compound; space group; case; method; electron affinity [eV]
ZrHfSe4; P2/c; isolated sheet, 1L; rSCAN; 5.1
NaBiO2; C2/c; (001) surface, 9.6 Å film; PBE+D3; 2.6